Calculated properties

Zn(C2H5)2 adsorbed on Ru(0001) precovered with 9.8 O per nm², 1.02 nm² cell | rev-vdW-DF2 (remark: this method missed its lab check on clean surfaces; it may split as it lands) | E_ads (negative if bound): -1.19 eV
CH₃CH₂OH on N(CH₃)₂/Mo(110) at a precoverage of 4.5 N(CH₃)₂/nm², 1.12 nm² cell | RPBE//rev-vdW-DF2 (remark: the same calculation in rev-vdW-DF2 missed its lab check on clean surfaces; the layer rearranges into a higher form than its reference, and a lower one may exist) | E_ads (negative if bound): 0.52 eV
Ni(Me-amd)2 adsorbed on Al/Ni-terminated NiAl(110) precovered with 1.8 CH3CH(CH2)CH3 per nm², 1.64 nm² cell, Me-amd: N,N'-dimethylacetamidinate | optB88-vdW//rev-vdW-DF2 (remark: the same calculation in rev-vdW-DF2 missed its lab check on clean surfaces) | E_ads (negative if bound): -3.86 eV | shift in adsorption energy vs. the clean surface (positive if weaker): -0.35 eV
AlMe2(OiPr) adsorbed on bare GaAs(110), coverage 0.74 per nm², intact | ωB97M-V//r²SCAN+rVV10 (remark: the same calculation in r2SCAN+rVV10 missed its lab check; counts from the monomer, though the vapour can be largely dimers) | adsorption energy E_ads (negative = exothermic): -1.86 eV
BCl3 adsorbed on GaN(0001), with H on three in four of the top Ga atoms, coverage 0.95 per nm², intact | RPBE-D3//r²SCAN+rVV10 (remark: not checked against measurements; the slab has an unscreened polarization field; a bond of the surface opens) | adsorption energy E_ads (negative = exothermic): -1.53 eV
C₂H₄ on CO/Ir(211) at a precoverage of 4.4 CO/nm², 1.82 nm² cell | RPBE//rev-vdW-DF2 (remark: the same calculation in rev-vdW-DF2 missed its lab check on clean surfaces) | E_ads (negative if bound): -0.90 eV